DFT results

Q: What does MACE-MPA-0 (machine-learned potential) give for a neutral Li interstitial defect in Engel's salt (KMgH₉C₂O₁₀) (46-atom supercell, referenced to the pure elements)?
A: The defect formation energy is -1.26 eV.

Task: estimate the SOGGA11 result for a neutral Se-site vacancy (site 2 of 2) in Sc₄GeTeSe₂ (P2/m) (32-atom supercell, referenced to the pure elements) (remark: doubtful: it includes the strain energy of another functional's geometry).
Answer: defect formation energy 3.72 eV

Task: estimate the r2SCAN result for a neutral Mo-site vacancy in Co₄MoNb (P6̄m2) (36-atom supercell, referenced to the pure elements) (remark: doubtful: the cells may be in different spin or electronic states, so their differences needn't come from the stated change).
Answer: defect formation energy -1.95 eV

Q: What does HSE06 give for a neutral C-site vacancy in Ta₄CN (C2/m) (36-atom supercell, referenced to the pure elements) (remark: doubtful: it includes the strain energy of another functional's geometry)?
A: The defect formation energy is 2.68 eV.

Q: What does MACE-MPA-0 (machine-learned potential) give for a neutral Hf-on-Ti antisite (next to 4 S and 2 Se) in a sheet of Hf3Ti2S4Se6 (30-atom cell, from the pure elements)?
A: The defect formation energy is -0.86 eV.

Task: estimate the r²SCAN+D3(BJ) result for neutral vanadium on the Cu site in quadruple perovskite V₄Cu₃AgO₁₂ (40-atom supercell, referenced to the pure elements) (remark: doubtful: it includes the strain energy of another functional's geometry).
Answer: defect formation energy -4.89 eV

Task: estimate the AM05 result for a neutral N interstitial defect in Ga₄CuAu₃Sr₂ (C222) (30-atom supercell, referenced to the pure elements) (remark: doubtful: it includes the strain energy of another functional's geometry).
Answer: defect formation energy 0.19 eV

Q: What does SevenNet-0 (machine-learned potential) give for a neutral Hf vacancy (14-fold site) in Hf6IrSb2 (P31m) (27-atom cell, from the pure elements)?
A: The defect formation energy is 1.47 eV.

Task: estimate the rSCAN result for a neutral Sn-on-Si antisite (site 7 of 7) in Sn8Si7C (P1) (32-atom cell, from the pure elements) (remark: doubtful: it includes the strain energy of another functional's geometry).
Answer: defect formation energy 0.31 eV

Q: What does AM05 give for the neutral Na self-interstitial in AgNa₂SbBr₆ (R3) (30-atom supercell, referenced to the pure elements) (remark: doubtful: it includes the strain energy of another functional's geometry)?
A: The defect formation energy is -0.81 eV.

Task: estimate the r2SCAN result for a neutral Si-site vacancy (5-fold site) in RuThSi₃ (I4mm) (25-atom supercell, referenced to the pure elements).
Answer: defect formation energy 1.77 eV

Task: estimate the r2SCAN result for a neutral C interstitial in Rh2ZnIn5 (P42/m) (32-atom cell, from the pure elements).
Answer: defect formation energy 3.16 eV

Task: estimate the r2SCAN result for neutral Ga on the Al site (site 1 of 3) in Al₃GaInP₅ (Cm) (30-atom supercell, referenced to the pure elements).
Answer: defect formation energy 0.49 eV

Q: What does r2SCAN give for neutral Sc on the Al site in AlScY₂N₄ (I4̄) (40-atom supercell, referenced to the pure elements)?
A: The defect formation energy is -1.05 eV.

Q: What does OFR2 give for neutral Mn on the Pd site (site 1 of 5) in Pd₁₄MnMg (P4/mmm) (32-atom supercell, referenced to the pure elements) (remark: doubtful: it includes the strain energy of another functional's geometry)?
A: The defect formation energy is -0.89 eV.

Q: What does SevenNet-0 (machine-learned potential) give for the neutral Mo self-interstitial in Mo₂TiWSe₈ (Pmm2) (24-atom supercell, referenced to the pure elements) (remark: doubtful: it includes the strain energy of another functional's geometry)?
A: The defect formation energy is 2.86 eV.

Task: estimate the PBEsol result for a neutral V vacancy in K2BaMnV2O8 (P-3m1) (28-atom cell, from the pure elements).
Answer: defect formation energy 7.09 eV

Task: estimate the SOGGA result for a neutral Nb vacancy in Ta2Nb2VN5 (P-6m2) (40-atom cell, from the pure elements) (remark: doubtful: it includes the strain energy of another functional's geometry).
Answer: defect formation energy 4.42 eV

Task: estimate the r²SCAN+D3(BJ) result for a neutral S-site vacancy (site 1 of 4) in Zr₂Hf₃S₈Te₂ (P3̄m1) (45-atom supercell, referenced to the pure elements).
Answer: defect formation energy 4.16 eV

Q: What does LDA give for neutral Ta on the W site in MoWTa₂C₄ (P3m1) (32-atom supercell, referenced to the pure elements) (remark: doubtful: it includes the strain energy of another functional's geometry)?
A: The defect formation energy is -0.03 eV.

Q: What does vdW-DF-C09 give for a neutral O interstitial in Hf3Pd4Ge2Si2 (C2/m) (33-atom cell, from the pure elements) (remark: doubtful: it includes the strain energy of another functional's geometry)?
A: The defect formation energy is -2.65 eV.

Task: estimate the PBEsol result for a neutral Ti-on-Si antisite (next to 1 Ni, 3 Si and 3 Ti) in Ti2CoNi2Si10 (R-3m) (45-atom cell, from the pure elements).
Answer: defect formation energy 1.53 eV

Q: What does r²SCAN+rVV10 give for neutral Ni on the Al site in AlGaNiRu (Pmmm) (32-atom supercell, referenced to the pure elements)?
A: The defect formation energy is 1.65 eV.

Task: estimate the r²SCAN+rVV10 result for a neutral Sr-site vacancy in Pt₂Zr₂Sr (I4/mmm) (25-atom supercell, referenced to the pure elements).
Answer: defect formation energy 2.73 eV

Q: What does PBEsol give for a neutral O-site vacancy (site 2 of 3) in ZrBaSiO₅ (C2/c) (32-atom supercell, referenced to the pure elements)?
A: The defect formation energy is 6.06 eV.

Task: estimate the r2SCAN result for a neutral Sc-site vacancy in MoSc₂O₆ (P4₂/mnm) (36-atom supercell, referenced to the pure elements).
Answer: defect formation energy 13.68 eV

Q: What does MACE-MPA-0 (machine-learned potential) give for a neutral Cd-site vacancy (site 3 of 4) in Cd₄MgS₃Se₂ (P1) (30-atom supercell, referenced to the pure elements)?
A: The defect formation energy is 2.52 eV.

Q: What does MACE-MPA-0 (machine-learned potential) give for a neutral Sc-site vacancy (site 2 of 3) in Al₄AuSc₅ (P4/mmm) (40-atom supercell, referenced to the pure elements)?
A: The defect formation energy is 1.52 eV.

Q: What does r2SCAN give for a neutral V vacancy in VF3 (Pm-3m) (32-atom cell, F-rich) (remark: doubtful)?
A: The defect formation energy is -7.24 eV.

Q: What does rev-vdW-DF2 give for a neutral Ba-site vacancy (11-fold site) in RhBa₆Sb₂ (P31m) (27-atom supercell, referenced to the pure elements) (remark: doubtful: it includes the strain energy of another functional's geometry)?
A: The defect formation energy is 0.50 eV.

Q: What does HSE06 give for a neutral Zn-on-Y antisite in Mg3Y3IrZn2 (P31m) (27-atom cell, from the pure elements) (remark: doubtful: it includes the strain energy of another functional's geometry)?
A: The defect formation energy is 1.21 eV.

Q: What does MACE-MPA-0 (machine-learned potential) give for a neutral Rh vacancy in IrRh (Pmmn) (32-atom cell, Ir-rich)?
A: The defect formation energy is 1.88 eV.